Computed values

According to HSE06+D3(BJ), a neutral Va$_\text{Sn}$ center (site 4 of 5) in Mg$_3$Sn$_5$O$_8$ [Pm] (supercell size: 32 atoms) has a theoretical widest gap in the density of states around E$_F$ of 1.754 eV and a theoretical occupied-unoccupied gap of 0.000 eV.

At the DD-RSH-CAM level, a neutral Va$_\text{In}$ center (site 4 of 4) in In$_4$GaAl$_2$N$_7$ [Cm] (supercell size: 28 atoms) shows a theoretical widest gap in the density of states around E$_F$ of 1.645 eV, a theoretical occupied-unoccupied gap of 1.645 eV, a net μ$_{spin}$ per cell of 3 Bohr magnetons and a maximum spin magnetic moment on a single atom of 0.745 Bohr magnetons.